Q: What does rev-vdW-DF2 give for the conversion of adsorbed CH3 and adsorbed oxygen into adsorbed CH2 and adsorbed OH on Ru(10-15) (remark: not checked against measurements)?
A: The reaction energy (each species adsorbed separately) is 0.27 eV.

Q: What does r2SCAN+rVV10//rev-vdW-DF2 give for breakdown of BH2OH already adsorbed on molybdenum (110) into BH2* and OH* (remark: not checked against measurements)?
A: The reaction energy (each species adsorbed separately) is -0.38 eV.